A hafnium interstitial (Hf_i) in diamond cubic Si (charge +2, spin 1, about C3v symmetry, nucleus: Si with 4 Si at 2.34 to 2.45 Å and 1 Hf at 2.85 Å, 2.85 Å from the atom with the most spin, mean of 3 alike) was studied in PBEsol on HSE06 geometries (remark: the ground state is unsure), where its site spin magnetisation (Voronoi-cell integration) equals 0.099 electrons.
C on N's site next to P on Si's site in β-Si3N4 [P63/m] (charge +1, spin 1/2, on the N site with 3 Si at a mean 1.73 Å, about Cs symmetry, nucleus: Si with 4 N at 1.72 to 1.78 Å, 4.28 Å from the atom with the most spin, mean of 2 alike) was studied in DD-PBE0 on HSE06 geometries, where its site spin magnetisation (Voronoi-cell integration) equals 0.002 electrons.
The nitrogen–fluorine complex (N_O–F_O) in monoclinic HfO2 (charge -1, spin 1/2, on the O site with 4 Hf at a mean 2.20 Å and the O site with 3 Hf at a mean 2.08 Å, about C1 symmetry, nucleus: Hf with 7 O at 2.07 to 2.24 Å, 3.19 Å from the atom with the most spin) was studied in DD-PBE0 on HSE06 geometries, where its site spin magnetisation (Voronoi-cell integration) equals 0.172 electrons.
The boron–boron complex (B_C–B_C) in 4H-SiC (4H polytype, charge -1, spin 1/2, on the quasi-cubic site of C and the quasi-cubic site of C, about Cs symmetry, nucleus: Si with 3 C at 1.88 to 1.91 Å and 1 B at 1.96 Å, 1.96 Å from the atom with the most spin, mean of 2 alike) was studied in PBEsol on HSE06 geometries, where its site spin magnetisation (Voronoi-cell integration) equals 0.058 electrons.
The hydrogen–vacancy complex (H_i–V_Si) in α-quartz SiO2 [P3_221, No. 154] (charge 0, spin 1/2, about C1 symmetry, nucleus: Si with 4 O at 1.60 to 1.61 Å, 4.09 Å from the atom with the most spin) was studied in r²SCAN on HSE06 geometries, where its site spin magnetisation (Voronoi-cell integration) equals 0.000 electrons.